{"compound": "ZnIn₂Se₄", "space_group": "I4̄, no. 82", "method": "at 0 K, r2SCAN+rVV10", "largest clamped Pockels coefficient r [pm/V]": 4.43, "largest clamped n³r [pm/V]": 80.0, "clamped n³r over the permittivity along the field in the best direction [pm/V]": 7.80}
{"compound": "LiAuAs2I8", "space_group": "P-1", "method": "at 0 K, the Pockels tensor", "largest clamped Pockels coefficient r [pm/V]": 0.00, "clamped n³r over the permittivity along the field in the best direction [pm/V]": 0.00, "largest clamped n³r [pm/V]": 0.00}
{"compound": "KSrMoN₃", "space_group": "Cc, no. 9", "method": "at 0 K, r2SCAN", "largest clamped Pockels coefficient r [pm/V]": 5.49, "largest clamped n³r [pm/V]": 51.5, "largest clamped n³r over the permittivity along the field [pm/V]": 5.39}
{"compound": "CsSb(CO3)F2", "space_group": "P1", "method": "at 0 K, r2SCAN", "largest clamped Pockels coefficient r [pm/V]": 15.12, "clamped n³r in the best direction [pm/V]": 71.6, "largest clamped n³r over the permittivity along the field [pm/V]": 6.57}
{"compound": "RbNbO3", "space_group": "P4mm", "method": "at 0 K, r2SCAN", "largest clamped Pockels coefficient r [pm/V]": 20.84, "clamped n³r in the best direction [pm/V]": 147.0, "largest clamped n³r over the permittivity along the field [pm/V]": 6.04}
{"compound": "Ba₂CaBr₆", "space_group": "P6̄2m, no. 189", "method": "at 0 K, r2SCAN+rVV10", "largest clamped Pockels coefficient r [pm/V]": 0.37, "clamped n³r in the best direction [pm/V]": 2.7, "largest clamped n³r over the permittivity along the field [pm/V]": 0.24}
{"compound": "NaCaSbF₆", "space_group": "P3, no. 143", "method": "at 0 K, r2SCAN", "largest clamped Pockels coefficient r [pm/V]": 6.45, "clamped n³r in the best direction [pm/V]": 27.3, "largest clamped n³r over the permittivity along the field [pm/V]": 1.90}
{"compound": "BNH2", "space_group": "R3m", "method": "at 0 K, r2SCAN", "largest clamped Pockels coefficient r [pm/V]": 3.78, "largest clamped n³r [pm/V]": 22.2, "largest clamped n³r over the permittivity along the field [pm/V]": 6.36}
{"compound": "LaZrF7", "space_group": "P21", "method": "at 0 K, r2SCAN", "largest clamped Pockels coefficient r [pm/V]": 0.51, "clamped n³r in the best direction [pm/V]": 1.7, "largest clamped n³r over the permittivity along the field [pm/V]": 0.20}
{"compound": "La₂O₂(CN₂)", "space_group": "Fmm2, no. 42", "method": "at 0 K, r2SCAN", "largest clamped Pockels coefficient r [pm/V]": 5.06, "clamped n³r in the best direction [pm/V]": 56.9, "largest clamped n³r over the permittivity along the field [pm/V]": 3.30}
{"compound": "KCaI₃", "space_group": "Cmcm, no. 63", "method": "at 0 K, the Pockels tensor", "largest clamped Pockels coefficient r [pm/V]": 0.00, "clamped n³r over the permittivity along the field in the best direction [pm/V]": 0.00, "largest clamped n³r [pm/V]": 0.00}
{"compound": "BN", "space_group": "R3m, no. 160", "method": "at 0 K, PBE", "largest clamped Pockels coefficient r [pm/V]": 5.40, "largest clamped n³r [pm/V]": 42.1, "largest clamped n³r over the permittivity along the field [pm/V]": 8.12}
{"compound": "SiO₂", "space_group": "I4̄2d, no. 122", "method": "at 0 K, r2SCAN", "largest clamped Pockels coefficient r [pm/V]": 0.58, "clamped n³r in the best direction [pm/V]": 1.8, "largest clamped n³r over the permittivity along the field [pm/V]": 0.49}
{"compound": "Na₂SbAsSe₄", "space_group": "C2, no. 5", "method": "at 0 K, r2SCAN+rVV10", "largest clamped Pockels coefficient r [pm/V]": 77.22, "largest clamped n³r [pm/V]": 1824.8, "clamped n³r over the permittivity along the field in the best direction [pm/V]": 49.26}
{"compound": "NaAlBr4", "space_group": "P212121", "method": "at 0 K, r2SCAN+rVV10", "largest clamped Pockels coefficient r [pm/V]": 0.38, "clamped n³r in the best direction [pm/V]": 1.9, "largest clamped n³r over the permittivity along the field [pm/V]": 0.31}
{"compound": "stannite-type Ag₂ZnGeS₄", "method": "at 0 K, r2SCAN", "largest clamped Pockels coefficient r [pm/V]": 2.95, "largest clamped n³r [pm/V]": 50.8, "clamped n³r over the permittivity along the field in the best direction [pm/V]": 5.24}